With r²SCAN+U, we obtain for Li<sub>2</sub>CrTi<sub>3</sub>O<sub>8</sub> (P2<sub>1</sub>/c) an E<sub>form</sub> of -2.94 eV atom⁻¹.
Calculations on PbLu<sub>2</sub>Se<sub>4</sub> (Cmc2<sub>1</sub>) with HSE06+D3 yield an E<sub>form</sub> of -1.67 eV atom⁻¹.
Calculations on Li<sub>2</sub>IrSn<sub>2</sub> (I4<sub>1</sub>/amd) with r2SCAN meta-GGA yield an E<sub>form</sub> of -0.39 eV atom⁻¹.
Calculations on MnNiSi (F-43m) with r2SCAN meta-GGA yield an E<sub>form</sub> of -0.33 eV atom⁻¹.